According to transition-state theory on r2SCAN+rVV10 (no better than guessing on published processes), the initial uptake of (1-ethyl-1,4-cyclohexadiene)(ethylbenzene)ruthenium with no inhibitor on Ru(0001) versus a-HfO2, both bare (under 10 Pa of precursor) (remark: this method missed its lab check on sticking probabilities; first steps on ideal surfaces, not a film's selectivity; one patch of a glass that a learned potential made; the limits are for a further step that takes 1 s or no time; this approach missed its lab check on selectivity; uptake on Ru(0001) may be too high; uptake on bare HfO2 is rough) has a lower limit of the log₁₀ uptake-rate ratio, Ru(0001) to bare HfO2, at 250 °C of 0.0 and an upper limit of log10[r(Ru(0001))/r(bare HfO2)] at 250 °C of 2.9.